DFT results

Q: What does DFT (r2SCAN) give for WNi2 (P6/mmm)?
A: The incompressibility is 275 GPa.

Q: What does DFT-PBEsol give for GaSc2AlN4 (Cm)?
A: The incompressibility is 216 GPa.